Calculated properties

Crystal & Space group & Case & Functional & Remark & Result \\
\hline
GaSe (gallium selenide) & - & nanosheet & LDA & - & formation energy -0.5 eV/atom \\
InAlSb2 & R3m & - & PBEsol & - & formation energy -0.1 eV/atom \\
In2Al2SbAsP2 & Pmm2 & 2 + 2 superlattice & LDA & - & volume 25 Å³/atom \\
Li2TaNbN2Cl2 & P3m1 & 2 + 2 superlattice & PET-MAD-S 1.6 (machine-learned potential) & - & bulk modulus 69 GPa \\
HfSTe & - & nanosheet, bilayer, 180° twist, Te on top of Te & LDA (VWN) & - & density of states within about 0.2 eV of the Fermi level 0.248 states/eV per atom \\
ordered InTe$_{0.5}$Se$_{0.5}$ & - & nanosheet, parallel-stacked bilayer with Se in the hollow position & r2SCAN & doubtful & ionization potential 5.3 eV \\
CoCuAs$_{2}$P$_{2}$ & P-1 & (2+2) SL & LDA & - & computed band gap 0.0 eV \\
ScVAl2Sb2 & F222 & - & r2SCAN & - & density of states within about 0.4 eV of the Fermi level 0.545 states/eV per atom \\
InGaSSe & - & sheet, two layers, turned 180°, S over Se & r2SCAN+D3(BJ) & - & computed smallest direct gap 1.795 eV \\
Sb$_{2}$TaNbC$_{4}$ & P3m1 & (1+1) SL & r2SCAN+D3(BJ) & - & formation energy 0.6 eV/atom \\
Cu2OSe & C2 & - & PBE & - & computed band gap 0.0 eV \\
NbW & P4/mmm & 3 + 3 superlattice & PBE & - & density of states within about 0.4 eV of the Fermi level 0.666 states/eV per atom \\